Formula  Symmetry  System  Theory  Result
HoSnF7  P21  -  r2SCAN0  D_calc 5.29 g cm⁻³; decomposition energy ΔE_d (compound minus competing phases) 7 meV/atom
L12 Cu3Al  Pm-3m  -  r2SCAN, from the Fermi surface  average unscreened plasma frequency 9.18 eV
Li₁₂Ca₂La₂Te₃ (101̄4) surface  No. 166  -  r2SCAN meta-GGA  surface energy σ 0.50 J/m²
CsK7Br2  R-3m  (10-14) surface  r2SCAN meta-GGA  E_vac − E_F 2.06 eV
VFe2Al3  P-3m1  -  r2SCAN meta-GGA  G 71 GPa; elastic modulus 180 GPa
MgZnSi₂P₄  No. 17  -  r2SCAN+rVV10  G 46 GPa; elastic modulus 118 GPa
CuAlGeSiAs₄  No. 82  -  HSE06 with independent particles  HSE06 high-frequency dielectric constant in the independent-particle approximation 11.00; α at 193 nm based on the HSE06 electronic structure 170.51 per μm
MgSiN2  Pmc21  -  r2SCAN meta-GGA  magnetic moment 0.00 μ_B/atom
wurtzite GaAs  P63mc  -  r2SCANh  magnetic moment 0.00 μ_B/atom
Sc₂TlC  No. 194  -  r2SCAN meta-GGA  D_calc 6.82 g cm⁻³; decomposition energy ΔE_d (compound minus competing phases) -2 meV/atom; cohesive energy 5.08 eV atom⁻¹; N(E_F) 0.24 per eV per atom
Ba₂Pt₂Zn  No. 139  -  r2SCAN meta-GGA  formation energy -0.64 eV atom⁻¹
CsTi6Ge2Si4Te6  Fmmm  -  r2SCAN meta-GGA  cell volume per atom 25.9 Å³/atom